Computed values

According to r²SCAN+SOC, a LaCr2P2(101) slab (I4/mmm) (slab thickness = 7.1 Å) (remark: doubtful: it includes the strain energy of another functional's geometry) has a surface formation energy of 1.28 J m-2.
According to LDA, a Zr4SnC2Sb(11-20) slab (P-6m2) (slab thickness = 8.4 Å) (remark: doubtful: it includes the strain energy of another functional's geometry) has a surface formation energy of 2.06 J m-2.
According to r²SCAN+D3(BJ)-ATM, a MgYPt4Al2(11-20) slab (R-3m) (slab thickness = 8.6 Å) (remark: doubtful: it includes the strain energy of another functional's geometry) has a surface formation energy of 1.69 J m-2.
At the HSE06 level, the (001) surface of Sc6Ru5Ge (Immm) (6.7 Å film) (remark: doubtful: it includes the strain energy of another functional's geometry) shows a surface formation energy of 2.38 J m-2.
At the r2SCAN level, a GePbC(11-20) slab (P-3m1) (slab thickness = 3.9 Å) shows a surface formation energy of 0.78 J m-2.
At the MACE-MPA-0 (machine-learned potential) level, an AuSn4Sb2(100) slab (C2/m) (slab thickness = 17.8 Å) shows a surface formation energy of 0.29 J m-2.
According to LDA, the (11-20) surface of RbNbCl6 (R-3) (14.1 Å film) (remark: doubtful: it includes the strain energy of another functional's geometry) has a surface formation energy of 0.08 J m-2.
According to PBEsol, a BaPt3As(110) slab (Cmcm) (slab thickness = 10.9 Å) has a surface formation energy of 0.87 J m-2.
According to r²SCAN+SOC, a SrYGa4(100) slab (I-4m2) (slab thickness = 6.3 Å) (remark: doubtful: it includes the strain energy of another functional's geometry) has a surface formation energy of 1.10 J m-2.
According to PET-OMAD-S (machine-learned potential), an Ir6Al2B(111) slab (Fm-3m) (slab thickness = 9.1 Å) has a surface formation energy of 2.17 J m-2.
At the PBEsol level, a La5NS4(110) slab (I4/mmm) (slab thickness = 11.5 Å) shows a surface formation energy of 0.56 J m-2.
According to r2SCAN, the (001) surface of MgY2F8 (C2/m) (8.6 Å film) has a surface formation energy of 0.78 J m-2.
At the r2SCAN level, a MgCo4Sn6(001) slab (I-42m) (slab thickness = 9.3 Å) shows a surface formation energy of 1.14 J m-2.
According to r²SCAN+D3(BJ)-ATM, a CuGe2P3(010) slab (Cc) (slab thickness = 5.7 Å) has a surface formation energy of 1.08 J m-2.
According to r²SCAN-L, an In2Se(0001) slab (P63/mmc) (slab thickness = 11.3 Å) (remark: doubtful: it includes the strain energy of another functional's geometry) has a surface formation energy of 0.13 J m-2.
According to PBEsol, a PtPdZn4(100) slab (C2/m) (slab thickness = 8.1 Å) has a surface formation energy of 1.11 J m-2.